Calculated properties

[rVV10] SnGeBi4Te8 (P-1), freestanding sheet, 1-layer: cleavage energy = 0.41 J m⁻²
[MACE-MPA-0 (machine-learned potential)] Nb2ZrSnO8 (I-42m): ΔE_f = -2.54 eV per atom
[HSEsol] Ga2TeSe (P3m1), sheet, 3 layers (remark: doubtful): electron affinity (EA) = 4.64 eV
[r2SCAN+rVV10] In3Al2N5 (R3m), Ti substituting for In (site 2 of 3), 1 in 12 (remark: doubtful): substitutional energy = -2.60 eV
[PBE] ScInN2 (R-3m), (11-20)-oriented surface, slab thickness = 4.9 Å (remark: doubtful: it includes the strain energy of another functional's geometry): γ_surf = 2.21 J m⁻²
[HSE06@PBE] TaNbO5 (P21/m), (010) surface, 9.6 Å film: electron affinity (EA) = 3.26 eV
[r2SCAN+D3(BJ)] GeSSe (P3m1): computed maximum gap around the Fermi energy = 0.382 eV, computed electronic gap between occupied and empty levels = 0.382 eV
[rVV10] Ge2SSe (P2_1/m): hole effective mass (harmonic mean over directions) = 0.607 m_e